DFT results

Ga<sub>12</sub>AuLa<sub>4</sub> (Im-3m) | r2SCAN meta-GGA | perceptual lightness L*: 87 | colour parameter a*: -3 | CIELAB yellow-blue coordinate b*: 4 | C* (CIELAB color): 5